Cs3RbBr4 (#65) by r2SCAN+SOC → magnitude of the valence-band spin splitting 0.00 meV, coefficient α of the SOC-induced valence-band spin splitting 0.00 eV Å, magnitude of the conduction-band spin splitting 0.00 meV, conduction band spin splitting parameter α_c 0.00 eV Å
YCoC (#131) by r2SCAN → net spin moment 0.00 Bohr magnetons per atom
Cs6NpO6 (#148) by r2SCAN shifted to the HSE06 gap → refractive index extrapolated to infinite wavelength 1.83, high-frequency relative permittivity 3.35, refractive index at 589 nm 1.86, birefringence Δn at long wavelengths 0.014, Δn(589 nm) 0.017, Abbe number 32
carbon nitride imide (C2HN3) by r2SCAN → main component V_zz of the EFG tensor at C -0.54 ×10²¹ V/m², EFG asymmetry parameter η at the C site 0.54, main component V_zz of the EFG tensor at H 2.87 ×10²¹ V/m², EFG asymmetry parameter η at the H site 0.31, size of the H NMR quadrupolar coupling C_Q 0.198 MHz, maximum hydrogen nuclear quadrupole resonance (NQR) frequency 0.164 MHz